Simulation summary

* cubic diamond (C), Be–vacancy pair, lowest-energy configuration for each charge state: HSEsol P_min (q = -2, E_F at VBM), lowest principal value of the elastic dipole tensor P_ij (P > 0 for expansion) -13.6 eV, middle principal elastic dipole moment at charge -2, Fermi level at VBM (sign convention: positive expands the crystal) 14.0 eV, highest principal component of the elastic dipole tensor, P_max (charge state -2, Fermi level at the valence band maximum, positive for expansion of the host) 14.0 eV
* Zn₂SiO₄ in non-crystalline form, reaction Si-O + NH3 → Si-NH2 + H-O of one molecule with one Si-O bond, at one 1.65 Å bond picked for a low product, with the attacked Si bonded to 4 O, and the leaving O to 1 Si and 2 Zn at angles of 119° and 123° to the bond, at the transition state: r²SCAN+rVV10 (remark: a learned potential made the glass; other bonds change too) partial charge of the attacked silicon from Bader analysis 3.18 e, net Bader charge on the departing O -1.27 e, net atomic charge of the molecule's N from Bader analysis -1.55 e, net Bader charge on the transferring H 0.48 e
* cuprite Cu₂O, Zn replacing Cu next to Cl replacing O, lowest-energy configuration for each charge state: r²SCAN (remark: the supercell may bias an open shell's anisotropy; not checked against measurements) P_min (q = +1, E_F at VBM), lowest principal value of the elastic dipole tensor P_ij (P > 0 for expansion) 10.6 eV, middle principal elastic dipole moment at charge +1, Fermi level at VBM (sign convention: positive expands the crystal) 10.9 eV, highest principal component of the elastic dipole tensor, P_max (charge state +1, Fermi level at the valence band maximum, positive for expansion of the host) 14.4 eV
* initially bare Pd(100), after adsorbing 13.2 Cl per nm², 1.21 nm² cell: RPBE//r²SCAN+rVV10 (remark: a rebuilt layer, which a real surface needn't reach; its electronic state is in doubt; r2SCAN+rVV10 missed its lab check on level shifts; r2SCAN+rVV10's magnetism here may be an artefact) WF 5.76 eV, Δφ vs. the unmodified surface 0.86 eV